Simulation summary

Calculations on trigonal Zn₃BaO₄ (space group P3₁21) with r2SCAN yield a theoretical electronic band gap of 1.9 eV.

With r2SCAN, we obtain for monoclinic Al₂₂Mg₇O₄₀ (space group Cm) a modulus of rigidity of 112 GPa and a modulus of elasticity in tension of 284 GPa.

With r2SCAN, we obtain for monoclinic Cu₂Nb₂B (space group Cm) a volume of 13 A^3/atom.

With r2SCAN, we obtain for the (100) surface of Sn2Ge (space group C2/m) an E_vac − EF of 4.5 eV.

Calculations on orthorhombic GaFe₆B₂ (space group Immm) with r2SCAN yield a highest magnetic moment on any atom of 2.64 μ_B, a μ_0M_s of 1.79 T, a modulus of the electron spin polarization P(EF) of 34 % and an E(lowest non-FM order) − E(FM) of 109 meV per magnetic atom.

With r2SCAN, we obtain for orthorhombic MgDy₂S₄ (space group Cmc2₁) a volume of 22 A^3/atom.

With r2SCAN, we obtain for CaFe2O4 (space group R-3m) a theoretical electronic band gap of 1.1 eV. When CaFe2O4 (orthorhombic, Pnma) is measured, the band gap is 1.9 eV.

With r²SCAN+U, we obtain for orthorhombic MnCd₂O₄ (010) (space group Pbam) a surface energy of 1.4 J m⁻².

Calculations on orthorhombic RbSb (101) (space group P2₁2₁2₁) with r²SCAN+rVV10 yield a surface energy of 0.2 J m⁻².

With r²SCAN+U, we obtain for tetragonal VPdF₅ (space group P4₂/mnm) a volumetric mass density of 4.49 g/cm3 and a ΔE vs. competing phases of 65 meV/atom.

With r2SCAN, we obtain for orthorhombic TiZnBa₃N₄ (space group Pnna) (spin-unpolarized) a volumetric mass density of 5.83 g/cm3 and a cohesive energy of the solid of 4.50 eV per atom.

With r2SCAN, we obtain for the (001) surface of LuRu2Si2 (space group I4/mmm) (another cut) a surface energy of 1.7 J m⁻².

With r²SCAN+U, we obtain for monoclinic NiAl₂O₅ (space group C2/c) a volume of 9 A^3/atom.

With r²SCAN+rVV10, harmonic, we obtain for hexagonal Ca₅P₃ (space group P6₃/mcm) a r2SCAN wavenumber of the lowest Γ-point optical phonon (negative when imaginary) of -31 1/cm, a highest Γ-point phonon frequency without LO-TO splitting (r2SCAN) of 303 1/cm, a lowest r2SCAN vibrational frequency among modes that double the unit cell (negative for an imaginary mode) of -20 1/cm, a most negative vibrational frequency with the r2SCAN meta-GGA (0 if all frequencies are real) of -31 1/cm and a highest frequency in the r²SCAN phonon dispersion of 333 1/cm.

Calculations on monoclinic AuFeSi₂ (space group P2₁) with r2SCAN yield an E_f of -0.1 eV per atom.

Calculations on tetragonal Cu₂AgO₄ (space group I4₁/a) with r2SCAN (remark: the magnetic order is undecided) yield a highest magnetic moment on any atom of 0.38 μ_B, a μ_0M_s of 0.15 T, a modulus of the electron spin polarization P(EF) of 0.00 % and an E(lowest non-FM order) − E(FM) of 2 meV per magnetic atom.

With r2SCAN, we obtain for Co7Ge (space group Im-3m) an E_f of 0.0 eV per atom.

Calculations on the (110) surface of NaBi (space group P4/mmm) with r²SCAN+rVV10 yield a surface energy of 0.4 J m⁻².

With r2SCAN, we obtain for tetragonal Nb₂Ti₇Mn₂N₉ (space group I4/mmm) an E_f of -1.6 eV per atom.

Calculations on SiPN3 (space group Cc) with r2SCAN yield a modulus of rigidity of 117 GPa and a modulus of elasticity in tension of 277 GPa.

With r2SCAN, we obtain for hexagonal Ni₃Fe (space group P6₃/mmc) a highest magnetic moment on any atom of 3.17 μ_B, a μ_0M_s of 1.41 T, a modulus of the electron spin polarization P(EF) of 60 % and an E(lowest non-FM order) − E(FM) of 87 meV per magnetic atom. In the lab, Ni3Fe (Cu3Au type, Pm-3m) shows an ordered moment of 2.99 μB (for Fe, ordered state). In the lab, Ni3Fe (Pm-3m) shows a saturation magnetisation of 1.21 T (aged for maximum atomic ordering, approximate value).

Calculations on cubic RuRaO₃ (space group Pm3̄m) with r2SCAN yield a highest magnetic moment on any atom of 1.31 μ_B, a μ_0M_s of 0.40 T, a modulus of the electron spin polarization P(EF) of 52 % and an E(lowest non-FM order) − E(FM) of 22 meV per magnetic atom.

Calculations on Ag4RuO5 (space group P-1) with r2SCAN yield a ΔE vs. competing phases of 13 meV/atom.

With r2SCAN, we obtain for tetragonal Ni₄CaP₂ (211) (space group P4₂/mnm) (spin-unpolarized) an E_vac − EF of 3.9 eV.

Calculations on orthorhombic Co₂Sr₃O₅Br₂ (space group Cmce) with r²SCAN+U+rVV10 yield a magnetic moment per atom of 0.0 μB/atom.

With r2SCAN, we obtain for cubic MoHf (space group Pm3̄m) (spin-unpolarized) a theoretical electronic band gap of 0.0 eV.

With r2SCAN, we obtain for orthorhombic SiB₂O₅ (space group Cmc2₁) a modulus of rigidity of 115 GPa and a modulus of elasticity in tension of 274 GPa.

Calculations on La2Co4Cu5Ag (space group C2/m) with PBEsol+DMFT at 600 K with a fixed double counting yield a relative DMFT spectral weight of the magnetic ions at the poorer gap edge (taken as 0 for no gap or a gap set by a wide band) of 0.00 %.

With r²SCAN+rVV10, we obtain for tetragonal ordered Ta₀.₅Nb₀.₅Sb (space group I4/mmm) a volume of 23 A^3/atom.

Calculations on rhombohedral Ru₂Ca₇O₁₂ (space group R32) with HSE06 yield a theoretical electronic band gap of 2.9 eV.

Calculations on monoclinic VRu₂O₄F₂ (space group C2/m) with r²SCAN+U yield a theoretical electronic band gap of 0.0 eV.

With r²SCAN+rVV10, we obtain for orthorhombic Cu₂Te (space group Cmcm) a volumetric mass density of 7.28 g/cm3, a cohesive energy of the solid of 3.56 eV per atom and a Fermi-level density of states of 0.408 per eV per atom. In experiments on Cu2Te (hexagonal, P6/mmm), the density is 7.34 g/cm³. In experiments on Cu2Te (phase not stated), the cohesive energy is 3.18 eV per atom (heats of formation).